Calculated properties

AM05 gives tetragonal hafnium titanium tantalum germanide (HfTiTa<sub>2</sub>Ge<sub>2</sub>) in P4mm (remark: doubtful: it includes the strain energy of another functional's geometry) a mixing energy relative to HfTaGe and TiTaGe in the P4/nmm structure of 10.06 meV atom⁻¹.